Simulation summary

PET-MAD-S 1.6 (machine-learned potential) predicts that NbTaK$_{2}$O$_{6}$ (space group P4/mmm, tetragonal) ((110) biaxial strain, ε = -0.5%) has a strain energy of 0.703 meV per atom and a mean biaxial stress (tension positive) of -1.767 GPa.

MACE-MPA-0 (machine-learned potential) predicts that GaInCu$_{2}$O$_{4}$ (space group P$\bar{3}$m1, trigonal) (uniaxially strained by -1.2% along [1$\bar{1}$00]) (remark: without LO-TO splitting) has a highest-frequency Γ mode without LO–TO splitting of 659 cm^-1.